DFT results

Compound & System & Functional & Remark & C 1s XPS chemical shift vs. gas-phase SiH[N(CH3)2]3 (C bonded to 3 H and N) [eV] \\
\hline
bare (010)-oriented β-Ga2O3 surface & C atom (in C2H6N; bonded to 3 H and N; C-N 1.40 Å) of reacted SiH(NMe2)3 (split into C4H12N2Si (on Ga and O), H (on Ga) and C2H6N (on Ga)), adsorption density 0.73 nm⁻² & HSE06 ΔSCF on r²SCAN+rVV10 geometries & not checked against measurements; the surface is metastable, as it has a lower form; other products may be lower & 0.25 \\